Calculated properties

Formula & System & Functional & Result \\
\hline
reactant complex of the gas-phase reaction Zr(N(CH3)2)4 + cyclo[NHSiH2NHSiH2] → Zr(cyclo[NSiH2NHSiH2])(N(CH3)2)3 + HN(CH3)2 & singlet; second reactant: a molecular model of a silazane ring of two Si; surface modeled: silicon nitride & ωB97X-D3(BJ) & length of the additional Zr-Si bond between the two reactants 2.86 Å; MBO of the extra Zr–Si bond between the two reactants 0.19; length of the additional Zr-H bond between the two reactants 2.38 Å; MBO of the extra Zr–H bond between the two reactants 0.17; length of the additional N-Si bond between the two reactants 1.96 Å; MBO of the extra N–Si bond between the two reactants 0.69 \\
gaseous Zr(SiH3)(OMe)3⁺ & doublet, cation of: trimethoxo(silyl)zirconium & ωB97X-D3(BJ) & R_Zr–Si 3.020 Å; r(Zr-O) (center to ligand) 1.886 Å; O–Zr–O angle 116 degrees; θ_min(O–Zr–Si) 101 degrees; maximum O-Zr-Si angle 104 degrees \\
gaseous Zr(SiMe3)Cl3 & name: trichloro(trimethylsilyl)zirconium & ωB97X-D3(BJ) & R_Zr–Si 2.670 Å; r(Zr-Cl) (center to ligand) 2.326 Å; Cl–Zr–Cl angle 117 degrees; angle subtended at Zr by Cl and Si 100 degrees \\
gaseous Zr(SiMe3)(OMe)3 & - & PBE0-D3(BJ) & central-atom-to-ligand Zr-Si distance 2.766 Å; central-atom-to-ligand Zr-O distance 1.916 Å; partial charge on the central Zr from IAO population analysis 1.36 e; q(Zr) of the central atom from Bader analysis 2.35 e \\